First-principles data

Calculations on monoclinic Fe3 Ni1 P4 (Pm, monoclinic) (element: Fe) with r²SCAN, contact part yield a contact hyperfine field at Fe of 1.2 T.